At the LAK ΔSCF on r²SCAN geometries level, a Ga atom (neighbours O at 1.80, 1.89 and 1.99 Å; H at 1.59 Å; nearest metal Zn at 3.20 Å; 1.59 Å from the defect) at an O vacancy holding one H (charge -1; as H on metal; the missing O was bonded to 2 In, 1 Ga and 1 Zn; nearest metals Ga at 1.7 Å, Zn at 2.6 Å, In at 2.6 Å, In at 3.0 Å and Zn at 3.4 Å) in low-density a-InGaZnO4 (ρ = 4.75 g/cm³) (remark: not checked against measurements; a learned potential made the glass; it may ionize in a larger cell; metals trap two of the electrons, and in HSE06 such forms are almost never as stable as charge +1; includes a lasting rearrangement of the glass; without the cell's charged background, about 0.2 eV higher per unit of positive charge) shows a Ga 2p core-level binding energy shift relative to the Ga average in the defect-free film of -0.23 eV.
At the r²SCAN ΔSCF level, a vacancy of Mg next to a vacancy of O in MgO (Fm-3m) (charge 0, atom: O with 5 Mg at 1.98 to 2.04 Å, 2.2 Å from the defect) (remark: such values missed their lab check) shows an O 1s XPS chemical shift relative to the defect-free host of -0.87 eV, an initial-state contribution to the O 1s core-level shift relative to the perfect crystal of -0.95 eV and a final-state contribution to the O 1s core-level shift relative to the perfect crystal of 0.08 eV.